DFT results

| Compound | Space group | Case | Functional | Bader charge on a single Al atom at 3.7 Å from the defect centre [e] | Mean Bader charge on 2 Al atoms at 4.1 Å from the defect centre [e] | Bader charge on a single N atom at 4.2 Å from the defect centre [e] | Mean Bader charge on 2 Al atoms at 4.4 Å from the defect centre [e] | Bader charge on a single Al atom at 6.1 Å from the defect centre [e] |
|---|---|---|---|---|---|---|---|---|
| wurtzite AlN | P63mc | Sc on Al's site next to Y on Al's site, charge 0 | DFT (r2SCAN) | 2.39 | 2.40 | -2.40 | 2.40 | 2.40 |